Computed values

## Y2BiSb in R-3m
r2SCAN+rVV10 results
bulk modulus B: 63 GPa